Sc2S2Se (space group Immm), +1.5% shear strain between [001] and [100] by GLLB-SC => orientationally averaged effective hole mass (harmonic average) 0.402 m_e
TiFeO3 (space group R3c) by DFT-PBEsol => near-Fermi-level density of states (DOS, window half-width ≈ 0.2 eV) 0.505 states/eV per atom, spin polarization near E<sub>F</sub> -99.98 %, maximum local spin moment 3.595 μ_B [lab value: TiFeO3 (ilmenite, R-3): ordered moment 4 μB (for Fe)]
tetragonal barium strontium chloride (BaSrCl<sub>4</sub>) (space group P4/mmm, no. 123) by DFT (LDA) (remark: doubtful) => orientationally averaged effective hole mass (harmonic average) 0.956 m_e
trigonal strontium mercury phosphide (SrHg<sub>2</sub>P<sub>2</sub>) (space group P-3m1, no. 164) by WC => near-Fermi-level density of states (DOS, window half-width ≈ 0.2 eV) 0.052 states/eV per atom
cubic Cu<sub>4</sub>Cd<sub>3</sub>GeBi<sub>4</sub> (space group P-43m, no. 215) by DFT-r2SCAN => near-Fermi-level density of states (DOS, window half-width ≈ 0.4 eV) 0.339 states/eV per atom
trigonal intermetallic La<sub>2</sub>Cu<sub>6</sub>Al (space group P-3m1, no. 164) by DFT-PBEsol => near-Fermi-level density of states (DOS, window half-width ≈ 0.2 eV) 0.542 states/eV per atom
monoclinic hafnium palladium selenide (HfPd<sub>2</sub>Se<sub>6</sub>) (space group C2/m, no. 12), +1% biaxial strain in the (010) plane by r2SCAN+rVV10 => maximum first-shell bond length around palladium 2.571 Å, out-of-plane strain ε<sub>⊥</sub> for the (010) orientation -0.328 %
tetragonal CuLaSb<sub>2</sub>O<sub>7</sub>Cl (space group P4/mmm, no. 123), at 12 GPa by revTPSS => calculated electronic band gap 0.00 eV
CoNi12Li3 (space group P4/mmm) by PET-OMat-S (machine-learned potential) => min. optical phonon freq. at Γ (imag. as negative) 81.24 cm^-1
SrCaN4 (space group C2) by DFT-r2SCAN => lattice parameter along the a axis 6.451 Å, lattice parameter b 4.029 Å, lattice parameter c 6.671 Å, ρ<sub>calc</sub> 3.624 g/cc, average nearest-neighbor distance ⟨d<sub>NN</sub>⟩ 1.616 Å, β angle of the conventional unit cell 103.8 °
trigonal intermetallic NiAgPd<sub>2</sub>Sn<sub>2</sub> (space group P3m1, no. 156) by DFT-HSE06 => calculated electronic band gap 0.00 eV
triclinic C<sub>28</sub>H<sub>26</sub>Sn<sub>2</sub> (space group P-1, no. 2) by PBEsol+D3(BJ) (remark: doubtful) => orientationally averaged effective hole mass (harmonic average) 4.344 m_e
BaCrS2 (space group P4/nmm), spins up-down-up-down by mBEEF => maximum local spin moment 3.608 μ_B, energy relative to the ferromagnetically initialized state 9.138 meV per Cr atom
V4GaB (space group P4/mcc) by DFT-PBEsol => ΔE<sub>f</sub> -0.34 eV atom⁻¹
rhombohedral intermetallic FeCo<sub>4</sub>Ga<sub>3</sub> (space group R-3m, no. 166) by PBEsol+DMFT => calculated electronic band gap 0.00 eV
rhombohedral intermetallic Nb<sub>4</sub>W<sub>2</sub>CoCu (space group R-3m, no. 166) by DFT-r2SCAN => speed of sound (shear waves, polycrystal) 2.533 km/s, θ<sub>D</sub>^el 336.0 K
tetragonal intermetallic NbIr<sub>3</sub>Al<sub>2</sub> (space group P4/mmm, no. 123) by PET-MAD-S 1.6 (machine-learned potential) => elastic tensor component C<sub>44</sub> 130.5 GPa, ν<sub>VRH</sub> 0.265, longitudinal sound speed in the polycrystalline material 5.259 km/s, speed of sound (shear waves, polycrystal) 2.973 km/s, θ<sub>D</sub>^el 405.1 K
cubic zirconium cobalt germanide (Zr<sub>4</sub>Co<sub>7</sub>Ge<sub>6</sub>) (space group Im-3m, no. 229) by DFT-r2SCAN => calculated electronic band gap 0.00 eV
rhombohedral intermetallic SrZn<sub>2</sub>Au<sub>2</sub>Al<sub>2</sub> (space group R-3m, no. 166) by DFT-r2SCAN => near-Fermi-level density of states (DOS, window half-width ≈ 0.2 eV) 0.399 states/eV per atom, VRH shear modulus G 16.36 GPa, Young's modulus (Voigt–Reuss–Hill average) 45.61 GPa, elastic tensor component C<sub>11</sub> 128.6 GPa, elastic tensor component C<sub>12</sub> 72.40 GPa, elastic tensor component C<sub>13</sub> 48.27 GPa
tetragonal intermetallic WNi<sub>8</sub> (space group I4/mmm, no. 139) by DFT-PBEsol => near-Fermi-level density of states (DOS, window half-width ≈ 0.2 eV) 1.216 states/eV per atom, VRH shear modulus G 103.4 GPa, Young's modulus (Voigt–Reuss–Hill average) 272.4 GPa, elastic tensor component C<sub>11</sub> 420.2 GPa, elastic tensor component C<sub>12</sub> 116.4 GPa, elastic tensor component C<sub>13</sub> 208.2 GPa
monoclinic As<sub>2</sub>Se<sub>3</sub> (space group C2/m, no. 12), at 3 GPa by GLLB-SC => calculated minimum direct band gap 1.007 eV [lab value: As2Se3 (phase not stated) at ambient pressure: smallest direct gap 2.0 eV (single crystal, 300 K, optical absorption)]
orthorhombic Mg<sub>2</sub>Cu<sub>4</sub>SiGeS<sub>8</sub> (space group Amm2, no. 38) by DFT (LDA) => calculated electronic band gap 1.11 eV
Pd2AuAgSn4 (space group P-3m1) by MACE-MPA-0 (machine-learned potential) => volume per atom 22.3 A^3/atom
monoclinic SnTaTeS<sub>2</sub>Se (space group Cm, no. 8) by rVV10 => near-Fermi-level density of states (DOS, window half-width ≈ 0.4 eV) 0.357 states/eV per atom